Simulation summary

MgZnS2 (space group P-4m2) by WC (remark: doubtful: it includes the strain energy of another functional's geometry) => energy relative to the R3m structure -3.90 meV/atom
Te2Se (space group Cmcm) by DFT-LDA (remark: doubtful: it includes the strain energy of another functional's geometry) => energy relative to the R3m structure 38.97 meV/atom
CuAu-ordered GaAlN2 by r2SCAN meta-GGA => energy relative to the R3m structure -4.16 meV/atom
niobium gallium carbide (space group R-3m) by HSE06 hybrid DFT (remark: doubtful: it includes the strain energy of another functional's geometry) => energy relative to the R3m structure 89.42 meV/atom
AlSe (space group P63/mmc) by HSE12s (remark: doubtful: it includes the strain energy of another functional's geometry) => energy relative to the R3m structure 488.8 meV/atom
CdZnTe2 (space group P-4m2) by vdW-DF-C09 => energy relative to the R3m structure -5.85 meV/atom
boron monosulfide (space group P-3m1) by DFT-LDA => energy relative to the R3m structure -1.38 meV/atom
aluminium monotelluride (space group R-3m), C2/m starting geometry by rev-vdW-DF2 => energy relative to the R3m structure 2.12 meV/atom
indium(II) selenide (space group I4/mmm) by PBEsol+D3 (remark: doubtful: it includes the strain energy of another functional's geometry) => energy relative to the R3m structure -29.57 meV/atom